Calculated properties

* Sr₂HfTiO₆ [I4/m]: SevenNet-l3i5 (machine-learned potential) lowest zone-center optical phonon frequency (negative if imaginary) -42.42 cm-1
* VFe₂Al [Fm3̄m], (110) biaxial strain, ε_∥ = +2%, ε_⊥ = 0: GGA-PBE lowest zone-center optical phonon frequency (negative if imaginary) 206.6 cm-1
* HfS₂ (hafnium(IV) sulfide), free-standing 2D crystal: r²SCAN lowest zone-center optical phonon frequency (negative if imaginary) 155.1 cm-1
* SnGe₂TiO₈ [Cmm2]: rigid-ion Morse (force field) lowest zone-center optical phonon frequency (negative if imaginary) 179.7 cm-1
* ZrN (zirconium(III) nitride) [P6₃/mmc]: CHGNet 0.3.0 (machine-learned potential) lowest zone-center optical phonon frequency (negative if imaginary) 114.8 cm-1
* BaLaTi₂O₆ [Fm3̄m]: LDA lowest zone-center optical phonon frequency (negative if imaginary) -109.0 cm-1
* MgBi [P6̄m2], (0001) biaxial strain, ε_∥ = +2%, ε_⊥ = 0: r²SCAN (remark: doubtful: it relaxed to a cell whose proportions differ from the given one's by over 8%) lowest zone-center optical phonon frequency (negative if imaginary) 124.3 cm-1
* Ga₂SeS, free-standing 2D crystal, isotropic in-plane strain of +2%: CHGNet 0.3.0 (machine-learned potential) lowest zone-center optical phonon frequency (negative if imaginary) -77.97 cm-1
* LiPtCd₂ [Fm3̄m]: GGA-PBEsol lowest zone-center optical phonon frequency (negative if imaginary) 127.9 cm-1
* AlCu [Pmmn], under biaxial strain of +3.6% in the (010) plane: PET-MAD-S 1.6 (machine-learned potential) lowest zone-center optical phonon frequency (negative if imaginary) 134.8 cm-1
* monoclinic nickel diphosphide: MACE-MPA-0 (machine-learned potential) lowest zone-center optical phonon frequency (negative if imaginary) 165.1 cm-1
* Li2SbNbO6 [R-3], +1.5% uniaxial strain along [0001], other dimensions held: GGA-PBEsol lowest zone-center optical phonon frequency (negative if imaginary) 137.3 cm-1
* H2CuSiO4 [Pm]: MACE-MPA-0 (machine-learned potential) lowest zone-center optical phonon frequency (negative if imaginary) 134.3 cm-1
* InAlSb₂ [P3m1]: r²SCAN lowest zone-center optical phonon frequency (negative if imaginary) 40.38 cm-1
* SnSiO₄ [I4₁md]: GGA-PBEsol (remark: doubtful) lowest zone-center optical phonon frequency (negative if imaginary) 107.6 cm-1
* AlRh₂ [I4/mmm]: MACE-MPA-0 (machine-learned potential) lowest zone-center optical phonon frequency (negative if imaginary) 107.3 cm-1
* antifluorite dimagnesium plumbide, ε = +2% along [110], all other strain components zero: PET-OMat-S (machine-learned potential) lowest zone-center optical phonon frequency (negative if imaginary) 151.6 cm-1
* BN [P-6m2], -1% biaxial strain in the (0001) plane: GFN1-xTB (tight binding) lowest zone-center optical phonon frequency (negative if imaginary) 10.66 cm-1
* GeSi2 [Imm2], at 0.5 GPa: GGA-PBEsol lowest zone-center optical phonon frequency (negative if imaginary) 96.41 cm-1
* h-scandium(III) nitride: revPBE lowest zone-center optical phonon frequency (negative if imaginary) 206.8 cm-1
* ScAlIn₂N₄ [P2/m]: GGA-PBE lowest zone-center optical phonon frequency (negative if imaginary) 117.3 cm-1
* WSeTe [R3m]: SevenNet-0+D3(BJ) (machine-learned potential) lowest zone-center optical phonon frequency (negative if imaginary) 87.81 cm-1
* AlN (aluminium nitride), under uniaxial strain of +2.4% in the [112̄0] direction: GGA-PBE lowest zone-center optical phonon frequency (negative if imaginary) 236.6 cm-1, mean clamped-ion dielectric constant 4.572, orientationally averaged refractive index in the long-wavelength limit 2.138 [experiment: unstrained AlN (P63mc): electronic permittivity = 4.6, refractive index = 2.15 (infrared)]
* Cu₂InGaO₄ [C2/m], external pressure of 2.5 GPa: GGA-PBEsol lowest zone-center optical phonon frequency (negative if imaginary) 95.78 cm-1
* HfZrTi₂Si₄ [Pmm2]: MACE-MPA-0 (machine-learned potential) lowest zone-center optical phonon frequency (negative if imaginary) 67.73 cm-1
* ThNi₂H₂ [P6/mmm]: r²SCAN lowest zone-center optical phonon frequency (negative if imaginary) 117.2 cm-1
* Y₂ScAlO₆ [P6̄m2], external pressure of 6 GPa: GGA-PBEsol lowest zone-center optical phonon frequency (negative if imaginary) 103.3 cm-1, mean clamped-ion dielectric constant 4.087, orientationally averaged refractive index in the long-wavelength limit 2.022, extraordinary minus ordinary refractive index -0.021
* MgNbC2 [P4/mmm]: MACE-MPA-0 (machine-learned potential) lowest zone-center optical phonon frequency (negative if imaginary) -192.3 cm-1
* Pb₃SrNb₂O₉ [P3̄m1]: MACE-MPA-0 (machine-learned potential) lowest zone-center optical phonon frequency (negative if imaginary) -138.2 cm-1
* Heusler TiFe2Sn [Fm-3m], -0.8% biaxial strain in the (001) plane: PET-OMat-S (machine-learned potential) lowest zone-center optical phonon frequency (negative if imaginary) 223.3 cm-1
* cubic Ag2O [Pn-3m], +1.6% uniaxial strain along [110], other dimensions held: PET-OMat-S (machine-learned potential) lowest zone-center optical phonon frequency (negative if imaginary) 26.55 cm-1
* InN (indium mononitride), under biaxial strain of +3% in the (101̄0) plane: GGA-PBEsol lowest zone-center optical phonon frequency (negative if imaginary) 81.94 cm-1